DFT results

When an In atom (bonded to 6 O at 2.05 to 2.48 Å) in amorphous In-Ga-Zn-O (In:Ga:Zn = 3:1:2) (defect-free, quenched sample 5) is calculated with LAK on r²SCAN geometries (remark: such values missed their lab check, which had only other elements; a learned potential made the glass), the quadrupole coupling C_Q of ¹¹⁵In is -281 MHz.